First-principles data

An In atom (bonded to 1 N at 2.07 Å and 4 O at 2.12 to 2.21 Å; bonded to the added N; 1.2 Å into the amorphous InGaZnO4 from the interface) at an O vacancy with 2 N in place of 2 O beside it (charge 0; 2.6 Å into the amorphous InGaZnO4 from the interface) in a stack of amorphous SiO2 on amorphous InGaZnO4 (model 2) was studied in HSE06 ΔSCF (remark: atoms' shifts narrowly missed their lab check; one small model of the interface; includes a wider rearrangement of the stack; atoms move off their sites), where its In 3d core-level shift relative to the same atom in the defect-free structure equals -0.35 eV.